Computed values

According to r²SCAN, Zr4AlSn in I422 has a formation enthalpy of -0.5 eV/atom. At the rVV10 level, NbW2S4Te2 in Cm shows a formation enthalpy of -0.7 eV/atom. According to r²SCAN, BaSrCoNiO6 in No. 216 (remark: doubtful) has a formation enthalpy of -1.8 eV/atom. According to r²SCAN, Zn2HgTe3 in I212121 has a formation enthalpy of -0.3 eV/atom. According to rMS-RPBEl, Zr6N2O in P-31m has a formation enthalpy of -1.3 eV/atom. At the vdW-DF3-opt2 level, GaAlPBi in No. 156 shows a formation enthalpy of -0.1 eV/atom. At the HSE06 level, SrHfV2O8 in No. 164 shows a formation enthalpy of -2.9 eV/atom. According to RPA@r²SCAN, PtAuAl2 in No. 225 has a formation enthalpy of -0.6 eV/atom. According to r²SCAN, InB3P3Sb in No. 156 has a formation enthalpy of 0.1 eV/atom. According to r²SCAN-L, NbSi5C4Ge2 in No. 156 has a formation enthalpy of 0.2 eV/atom. According to r²SCAN+rVV10, HfTiGe in No. 139 (remark: doubtful: it includes the strain energy of another functional's geometry) has a formation enthalpy of -0.7 eV/atom. According to LDA, KAlSnO4 in No. 82 (remark: doubtful: it relaxed to a cell whose proportions differ from the given one's by over 8%) has a formation enthalpy of -2.4 eV/atom. According to PET-MAD-S 1.6 (machine-learned potential), Ir5InAl4 in No. 123 has a formation enthalpy of -0.9 eV/atom. According to HSE06, V4Cr in No. 87 has a formation enthalpy of 0.1 eV/atom. According to WC, Cu3SbTe2S2 in Cmm2 (remark: doubtful: it relaxed to a cell whose proportions differ from the given one's by over 8%) has a formation enthalpy of 0.0 eV/atom. At the r²SCAN level, LaRuP in No. 194 shows a formation enthalpy of -1.1 eV/atom.